Calculated properties

crystal	space group	method	phonon free energy F_ph(50 K) [meV/atom]	phonon free energy F_ph(100 K) [meV/atom]	phonon free energy F_ph(200 K) [meV/atom]	phonon free energy F_ph(298 K) [meV/atom]	phonon free energy F_ph(600 K) [meV/atom]	phonon free energy F_ph(1000 K) [meV/atom]
As4 Be1 Ge2 Zn1	No. 121	r²SCAN	40	37	21	-4	-124	-342
B1 Ba2 F1 N2	No. 62	r²SCAN	64	60	44	19	-95	-300